Calculated properties

Ru(0001) with a 1,5-cyclooctadiene adlayer, 1.59 nm² cell, cod: 1,5-cyclooctadiene
functional: optB88-vdW//rev-vdW-DF2
remark: not checked against measurements
integral adsorption energy per adsorbate at 0.6 nm⁻² (negative if bound): -2.16 eV
integral adsorption energy per adsorbate at 1.3 nm⁻² (negative if bound): -2.02 eV
integral adsorption energy per adsorbate at 1.9 nm⁻² (negative if bound): -1.95 eV
integral adsorption energy per adsorbate at 3.1 nm⁻² (negative if bound): -1.63 eV